Simulation summary

Calculations on a neutral germanium-on-iridium antisite (GeIr) in monoclinic rhodium iridium germanide Rh<sub>3</sub>IrGe<sub>4</sub> in #6 (32-atom simulation cell, with respect to the elemental phases) with HSE06 (remark: doubtful: it includes the strain energy of another functional's geometry) yield an energy of formation of 0.96 eV.
With r2SCAN, we obtain for Li substituting for Ti in Ti4Co7Ge6 in Im-3m (1 in 8) a substitutional energy of 1.05 eV.
Calculations on FeRhNi2 in I4/mmm with PBEsol yield an a-axis length of 3.565 angstrom, a c of 7.287 angstrom, a mass per unit volume of 9.901 g/cm³, a ⟨d<sub>NN</sub>⟩ of 2.521 angstrom and a separation of the closest pair of atoms of 2.521 angstrom.
Calculations on a neutral krypton interstitial defect (Kr<sub>i</sub>) in cubic calcium indium oxide Ca<sub>6</sub>InO<sub>8</sub> in #225 (30-site supercell) with HSE06 yield a DOS within ~0.4 eV of E<sub>F</sub> of 0.232 states/eV per atom.
Calculations on a silver dopant on a gold site (AgAu) in orthorhombic barium scandium gold sulfide BaScAuS<sub>3</sub> in #63 (1 in every 6 substituted) with HSE06 yield a calculated widest DOS gap near the Fermi level E<sub>F</sub> of 2.227 eV and a calculated energy gap between occupied and unoccupied states of 2.227 eV.
Calculations on the trigonal calcium tin telluride CaSn<sub>2</sub>Te<sub>3</sub>(10-10) surface in #164 (11.6 Å thin film) with r2SCAN yield an E<sub>surf</sub> of 0.39 J/m2.
Calculations on neutral interstitial selenium (Se<sub>i</sub>) in trigonal Hf<sub>5</sub>S<sub>3</sub>Se<sub>5</sub>Te<sub>2</sub> in #156 (45-atom simulation cell, with respect to the elemental phases) with r2SCAN+D3(BJ) yield an energy of formation of 1.72 eV.
Calculations on cubic Mn-Ni-Sn compound MnNiSn in #216 with PBEsol yield a formation energy per atom of -0.05 eV per atom.
With rev-vdW-DF2, we obtain for Te substituting for Se (next to 1 Nb and 2 Zr) in a sheet of Zr2NbSe6 (1 in 18) (remark: doubtful: it includes the strain energy of another functional's geometry) a substitutional energy of 0.74 eV.
With PBEsol, we obtain for monoclinic Pd-Pt-Zn compound Pd<sub>5</sub>Pt<sub>3</sub>Zn<sub>3</sub> in #8 an atomic volume of 14.4 Å^3/atom.
Calculations on triclinic Ru-Pt-Rh compound Ru<sub>8</sub>PtRh<sub>3</sub> in #1 (dopants close together) with r2SCAN+SOC (remark: doubtful: it includes the strain energy of another functional's geometry) yield a pairwise interaction energy ΔE<sub>int</sub> (positive = repulsive) of -0.021 eV.
With SOGGA, we obtain for the (101) surface of BaY4In5 in P4/mmm (11.1 Å film) (remark: doubtful: it includes the strain energy of another functional's geometry) an E<sub>surf</sub> of 1.16 J/m2.
Calculations on a neutral zirconium-on-niobium antisite (ZrNb) in hexagonal zirconium niobium germanide Zr<sub>3</sub>Nb<sub>2</sub>Ge<sub>3</sub> in #193 (32-atom simulation cell, with respect to the elemental phases) with r2SCAN+D3(BJ) yield an energy of formation of -0.33 eV.
With PBEsol, we obtain for a nitrogen dopant on a phosphorus site (NP) (next to 4 In) in monoclinic In<sub>2</sub>Ga<sub>5</sub>P<sub>3</sub>Sb<sub>4</sub> in #8 (1 in every 9 substituted) (remark: doubtful: it includes the strain energy of another functional's geometry) a substitutional energy of 1.18 eV.
With PBEsol, we obtain for rhombohedral Mg<sub>2</sub>Cd<sub>3</sub>STe<sub>4</sub> in #160 an elastic stiffness constant C<sub>13</sub> of 28.15 GPa, an elastic stiffness constant C<sub>33</sub> of 68.37 GPa, an elastic stiffness constant C<sub>44</sub> of 11.35 GPa, a ν (Hill average) of 0.351, a polycrystalline P-wave velocity of 3.491 km s⁻¹ and an aggregate shear-wave velocity V<sub>S</sub> of 1.671 km s⁻¹.
Calculations on the (001) surface of Sn3Sb2As in I4/mmm (17.9 Å film) with PET-OMAD-S (machine-learned potential) yield an E<sub>surf</sub> of 0.24 J/m2.